Computed values

* bare RuAl(110) surface, surface Ru atom (bonded to H, 6 Al and 4 Ru; 0.1 Å above the adsorbate-free surface's top heavy atom) beside reacted EtSH (split into C2H5S (on Ru) and H (on Ru)), coverage 1.00 per nm²: r²SCAN ΔSCF on r²SCAN+rVV10 geometries (remark: its lab check passed, but had no case like this; other products may be lower) core-level Ru 3d5/2 binding-energy shift (relative to the substrate's own line) -0.05 eV, initial-state part of the Ru 3d5/2 shift (relative to the substrate's own line) 0.04 eV, final-state (screening) part of the Ru 3d5/2 shift (relative to the substrate's own line) -0.09 eV